We ran DFT-PBEsol on monoclinic Na2PdO3 (C2/m, No. 12) (remark: without LO-TO splitting) and found that its highest zone-center phonon frequency is 544 cm-1.
We ran DFT-r2SCAN on SrNi2F6 (P-31m) and found that its largest spin moment on one atom is 1.757 μB.
We ran HISS on AlCo2Ga (Fm-3m) and found that its calculated band gap is 0.0 eV.
When cubic LaCu4Pd (F-43m, No. 216) is calculated with DFT-HSE06, the calculated band gap is 0.0 eV.
When Ba2ScSbO6 (Fm-3m) is calculated with DFT-r2SCAN, the formation energy is -3.0 eV/atom.
We ran SCAN0 on monoclinic InAl3As2Sb2 (Cm, No. 8) and found that its calculated band gap is 2.1 eV.
When trigonal Ta3W2Mo (P3m1, No. 156) is calculated with DFT-HSE06, the calculated band gap is 0.0 eV.
We ran r2SCAN+rVV10 on trigonal HfTi2Te6 (P-31m, No. 162) and found that its volume is 28 Å³/atom.
When tetragonal ordered PbSe0.25Te0.75 (P4/mmm, No. 123) ((110) plane strained biaxially by +3%) is calculated with r2SCAN+rVV10, the volume is 35 Å³/atom.
When tetragonal LaIrAs (I4_1md, No. 109) ((100) plane strained biaxially by -2%) is calculated with DFT-r2SCAN (remark: without LO-TO splitting), the highest zone-center phonon frequency is 260 cm-1.
Measurements on unstrained BAs (F-43m) find a smallest direct gap of 4.12 eV (298 K, ellipsometry). When zinc-blende BAs ([001] axis strained by +2%, remaining dimensions unchanged) is calculated with DFT-HSE06, the calculated smallest direct gap is 3.990 eV.
We ran DFT-PBEsol on CsRb2KH4 (Cmmm) and found that its lowest optical phonon at the zone centre (negative if imaginary) is 42.16 cm⁻¹.